Computed values

compound & system & method & Bader charge of the Pb atom in charge state +3 [e] & Bader charge of the Pb atom in charge state +2 [e] & Bader charge of the Pb atom in charge state 0 [e] & Bader charge of the Pb atom in charge state -2 [e] \\
\hline
fluorite ceria & Ce-site Pb & r²SCAN & 2.20 & 2.21 & 2.16 & 1.48 \\